Simulation summary

* HfRh2Ag (P4/mmm): r2SCAN absorption cross section per particle volume (C_abs/V) for a small sphere immersed in water, 400 to 700 nm 7.4 μm²/μm³, absorption cross section per particle volume (C_abs/V) for a small sphere immersed in water, 700 to 1350 nm 5.3 μm²/μm³
* Zn₂HfCa (No. 123): r2SCAN 5d orbital population per Hf atom (occupied states) 3.7, occupied Hf 5d band center relative to the Fermi level -2.02 eV, 3d orbital population per Zn atom (occupied states) 9.9, occupied Zn 3d band center relative to the Fermi level -7.39 eV
* PbCl2-type BaBrCl (Pnma): r²SCAN+rVV10 NN Ba–Cl separation 3.09 Å, NN Ba–Br separation 3.38 Å
* In₃RhMgSc (No. 51): r2SCAN NN Mg–Rh separation 2.63 Å, NN Rh–In separation 2.73 Å, NN Sc–Rh separation 2.79 Å
* bromapatite (Ca₅P₃O₁₂Br): r²SCAN shifted to the HSE06 gap long-wavelength index of refraction 1.72, clamped-ion dielectric permittivity ε(∞) 2.95, index of refraction at 589 nm 1.74, long-wavelength birefringence 0.015, birefringence at 589 nm 0.016, reciprocal dispersive power 59 [observed: refractive index 1.694 (apatite, at 589 nm, along c)]
* Al₃AuCo₂ (No. 123): r2SCAN imaginary part of the interband dielectric function at 3 eV 13, imaginary part of the interband dielectric function at 5 eV 10
* Ba2ScPd4Sb3 (P-4m2), 121Sb Mössbauer spectrum: r2SCAN mean isomer shift δ with respect to InSb 1.39 mm/s
* Ca5YMg4 (Pmmm): r2SCAN elastic tensor component C44 27.9 GPa, elastic tensor component C55 27.9 GPa, elastic tensor component C66 24.4 GPa
* C₁₄H₁₀CdN₂O₅ (No. 13): r²SCAN+rVV10 electric field gradient Vzz at N -10.8 ×10²¹ V/m², asymmetry parameter η of the N EFG tensor 0.37, absolute value of eQV_zz/h at the nitrogen nucleus 5.34 MHz, N NQR frequency ν_NQR (highest line) 4.50 MHz, electric field gradient Vzz at Cd -8.52 ×10²¹ V/m², asymmetry parameter η of the Cd EFG tensor 0.32
* CH₆N₂OS (No. 14): r²SCAN+rVV10 m*_DOS (electrons) 2.8 mₑ, 300 K effective density of conduction-band states NC 1.2e+20 cm⁻³, energy of the next conduction band above the lowest one 0.12 eV, effective mass of holes 22 mₑ, DOS effective mass m*_DOS (holes) 26 mₑ, effective density of states in the valence band at room temperature 3.3e+21 cm⁻³
* Ca2TaNbN4 (P2/m): r2SCAN ħω_p (intraband, unscreened) 4.83 eV, minimum principal-axis bare plasma energy ħω_p,min 3.59 eV, lowest plasmon energy 1.85 eV, above-plasmon transparency window width 0.00 eV, solar absorptance αs (opaque) 54 %, luminous transmittance of a 10 nm thick film 59 %
* VHoB₄ (No. 55): r2SCAN imaginary part of the interband dielectric function at 3 eV 13, imaginary part of the interband dielectric function at 5 eV 9.4